## zinc-blende GaAs in F-43m, Zn on Ga's site next to a vacancy of As, charge +2, atom: As with 1 Zn at 2.38 Å and 3 Ga at 2.43 to 2.46 Å, 2.4 Å from the defect
HSE06 ΔSCF on r²SCAN geometries results
remark: such values missed their lab check; one k-point can split like atoms by about 0.3 eV
As 3d core-level shift relative to the perfect crystal: 0.19 eV